{"compound": "hexagonal La₃TcO₆(BO₃)", "space_group": "P6₃, no. 173", "method": "r2SCAN meta-GGA", "convex hull distance ΔE_hull [meV per atom]": 0.0, "atomization energy per atom [eV per atom]": 6.61, "theoretical density [g/cc]": 6.05}